DFT results

a-InGaZnO (In:Ga:Zn = 3:1:1), O atom (bonded to 4 In; to 3 In without the defect; 2.57 Å from the defect) at interstitial H (charge -1; as H on metal; nearest metals In at 1.8 Å, Ga at 1.8 Å, In at 3.1 Å, Ga at 3.1 Å and In at 3.4 Å) / r2SCAN (remark: not checked against measurements; a learned potential made the glass; usually not the lowest form at this charge; without the cell's charged background, about 0.2 eV higher per unit of positive charge; with the core hole its sign may differ) / initial-state O 1s binding-energy shift (relative to its element's mean in the defect-free film): -0.97 eV / initial-state O 1s binding-energy shift (relative to the same atom without the defect): -0.50 eV
InGaZnO4 (amorphous, quench rate = 3 K/ps), O atom (bonded to 1 Ga and 3 Zn; 2.79 Å from the defect) at an O vacancy holding one H (charge +1; as H on metal; the missing O was bonded to 2 Ga and 1 Zn; nearest metals Ga at 1.8 Å, Ga at 2.0 Å, Zn at 2.7 Å, Zn at 2.9 Å and Zn at 3.2 Å) / r2SCAN (remark: not checked against measurements; a learned potential made the glass; without the cell's charged background, about 0.2 eV higher per unit of positive charge; with the core hole its sign may differ) / initial-state O 1s binding-energy shift (relative to its element's mean in the defect-free film): -0.02 eV / initial-state O 1s binding-energy shift (relative to the same atom without the defect): -0.33 eV
amorphous In-Ga-Zn oxide (In:Ga:Zn = 1:1:4), O atom (bonded to 1 In, 1 Ga and 2 Zn; 3.19 Å from the defect) at an O vacancy (charge 0; the missing O was bonded to 1 In and 3 Zn; nearest metals Zn at 1.5 Å, Zn at 1.7 Å, Zn at 1.8 Å, In at 2.3 Å and Zn at 3.3 Å) / r2SCAN (remark: not checked against measurements; a learned potential made the glass; with the core hole its sign may differ) / initial-state O 1s binding-energy shift (relative to its element's mean in the defect-free film): -0.06 eV / initial-state O 1s binding-energy shift (relative to the same atom without the defect): 0.12 eV
a-InGaZnO (In:Ga:Zn = 1:1:2), O atom (bonded to 1 Ga and 2 Zn; 3.45 Å from the defect) at interstitial H (charge -1; as a hydroxyl; nearest metals Zn at 2.4 Å, Ga at 2.6 Å, Ga at 2.7 Å, Zn at 3.0 Å and Ga at 3.0 Å) / r2SCAN (remark: not checked against measurements; a learned potential made the glass; metals trap two of the electrons, and in HSE06 such forms are almost never as stable as charge +1; without the cell's charged background, about 0.2 eV higher per unit of positive charge; with the core hole its sign may differ) / initial-state O 1s binding-energy shift (relative to its element's mean in the defect-free film): -0.13 eV / initial-state O 1s binding-energy shift (relative to the same atom without the defect): -0.05 eV
amorphous InZnO_x (In/Zn = 1/2), O atom (bonded to 2 In and 2 Zn; 3.26 Å from the defect) at interstitial H (charge +1; as a hydroxyl; nearest metals Zn at 2.3 Å, In at 2.6 Å, In at 2.8 Å, In at 2.9 Å and Zn at 3.2 Å) / r2SCAN (remark: not checked against measurements; a learned potential made the glass; without the cell's charged background, about 0.2 eV higher per unit of positive charge; with the core hole its sign may differ) / initial-state O 1s binding-energy shift (relative to its element's mean in the defect-free film): 0.12 eV / initial-state O 1s binding-energy shift (relative to the same atom without the defect): -0.03 eV
amorphous GaZnO_x (Ga/Zn = 5/1), O atom (bonded to 3 Ga; 3.54 Å from the defect) at an O vacancy (charge 0; the missing O was bonded to 3 Ga; nearest metals Ga at 1.4 Å, Ga at 1.5 Å, Ga at 2.1 Å, Ga at 3.2 Å and Ga at 3.3 Å) / r2SCAN (remark: not checked against measurements; a learned potential made the glass; with the core hole its sign may differ) / initial-state O 1s binding-energy shift (relative to its element's mean in the defect-free film): -0.40 eV / initial-state O 1s binding-energy shift (relative to the same atom without the defect): -0.18 eV
a-InGaZnO (In:Ga:Zn = 3:1:2), O atom (bonded to 1 Ga and 2 Zn; to 1 In, 1 Ga and 1 Zn without the defect; 3.96 Å from the defect) at an O vacancy (charge +2; the missing O was bonded to 1 In, 1 Ga and 2 Zn; nearest metals Ga at 1.9 Å, In at 2.4 Å, Zn at 2.4 Å, Zn at 2.9 Å and Zn at 3.0 Å) / r2SCAN (remark: not checked against measurements; a learned potential made the glass; includes a lasting rearrangement of the glass; without the cell's charged background, about 0.2 eV higher per unit of positive charge; with the core hole its sign may differ) / initial-state O 1s binding-energy shift (relative to its element's mean in the defect-free film): -0.53 eV / initial-state O 1s binding-energy shift (relative to the same atom without the defect): -0.36 eV
a-InGaZnO (In:Ga:Zn = 5:1:6), O atom (bonded to 3 In and 1 Zn; 2.90 Å from the defect) at interstitial H (charge +1; as a hydroxyl; nearest metals In at 2.5 Å, In at 2.7 Å, In at 2.7 Å, Zn at 2.8 Å and Zn at 3.0 Å) / r2SCAN (remark: not checked against measurements; a learned potential made the glass; without the cell's charged background, about 0.2 eV higher per unit of positive charge; with the core hole its sign may differ) / initial-state O 1s binding-energy shift (relative to its element's mean in the defect-free film): 0.18 eV / initial-state O 1s binding-energy shift (relative to the same atom without the defect): 0.31 eV
a-InGaZnO (In:Ga:Zn = 10:1:1), O atom (bonded to 4 In; 3.57 Å from the defect) at interstitial H (charge -1; as H on metal; nearest metals In at 1.8 Å, In at 1.9 Å, Ga at 3.1 Å, Ga at 3.3 Å and In at 3.3 Å) / r2SCAN (remark: not checked against measurements; a learned potential made the glass; usually not the lowest form at this charge; includes a lasting rearrangement of the glass; without the cell's charged background, about 0.2 eV higher per unit of positive charge; with the core hole its sign may differ) / initial-state O 1s binding-energy shift (relative to its element's mean in the defect-free film): 0.57 eV / initial-state O 1s binding-energy shift (relative to the same atom without the defect): -0.09 eV
a-InGaZnO (In:Ga:Zn = 4:2:3), O atom (neighbours Zn at 1.87 Å (which has 4 O), In at 2.06 Å (5 O), In at 2.08 Å (6 O)), sample 2, generated by quenching, no defect introduced / r2SCAN (remark: not checked against measurements; a learned potential made the glass) / initial-state O 1s binding-energy shift (relative to its element's mean in the defect-free film): -0.48 eV
a-InGaZnO (In:Ga:Zn = 2:1:3), O atom (bonded to 2 In, 1 Ga and 1 Zn; 3.38 Å from the defect) at an O vacancy (charge 0; the missing O was bonded to 2 In and 1 Zn; nearest metals Zn at 1.7 Å, In at 1.9 Å, In at 2.1 Å, In at 3.3 Å and Zn at 3.5 Å) / r2SCAN (remark: not checked against measurements; a learned potential made the glass; it may ionize in a larger cell; with the core hole its sign may differ) / initial-state O 1s binding-energy shift (relative to its element's mean in the defect-free film): 0.32 eV / initial-state O 1s binding-energy shift (relative to the same atom without the defect): 0.01 eV
amorphous In-Ga oxide (In:Ga = 1:2), O atom (bonded to 3 Ga; 2.59 Å from the defect) at interstitial H (charge -1; as H on metal; nearest metals In at 1.8 Å, Ga at 2.1 Å, Ga at 3.1 Å, Ga at 3.4 Å and Ga at 3.7 Å) / r2SCAN (remark: not checked against measurements; a learned potential made the glass; usually not the lowest form at this charge; without the cell's charged background, about 0.2 eV higher per unit of positive charge; with the core hole its sign may differ) / initial-state O 1s binding-energy shift (relative to its element's mean in the defect-free film): 0.68 eV / initial-state O 1s binding-energy shift (relative to the same atom without the defect): -0.19 eV